Simulation summary

Formula, Symmetry, Case, Functional, Remark, Result
BiScO3 (bismuth scandate), R3m, -, GGA-PBEsol, doubtful: it includes the strain energy of another functional's geometry, energy of formation -2.4 eV/atom
WSSe, -, sheet, HSE06 hybrid DFT, doubtful, electron affinity 3.5 eV